First-principles data

r²SCAN predicts that Cu₂ZrF₈ in I422 has a CBM effective mass of 2.63 m0.
HSE06 predicts that In4Sn4BiSb3 in P-43m (remark: doubtful: it includes the strain energy of another functional's geometry) has a ΔHf of 0.17 eV atom⁻¹.
PBEsol gives the (11-20) surface of SrIrCuZn in R3m (4.3 Å film) a calculated VBM–CBM gap of 0.00 eV.
MACE-MPA-0 (machine-learned potential) gives Mn₃CuFe₆Al₆ in C2 a ΔHf of -0.21 eV atom⁻¹.